Calculated properties

At the DFT-PBEsol level, monoclinic WMo₅N₆ in C2/m (-2% uniaxial strain along [010]) shows a density of electronic states g(E) within roughly 0.4 eV on either side of the Fermi level of 0.459 states/eV per atom, an E(ε) − E(0) of 6.284 meV/atom and a tension-positive uniaxial stress of -10.50 GPa.
At the optB88-vdW level, TiGe in P63/mmc shows an atomic volume of 22 Å³ per atom.
According to DFT-PBEsol, cubic ZnCdGa₄O₈ in F4̄3m has a theoretical density of 6.316 g/cm3, an average distance from each atom to its closest neighbor of 2.005 Å, a lattice constant a of 8.504 Å and a mean Ga-site bond distance (CN = 6) of 2.008 Å.
At the DFT-PBE level, cubic ScTaV₄ in F4̄3m shows an atomic volume of 16 Å³ per atom.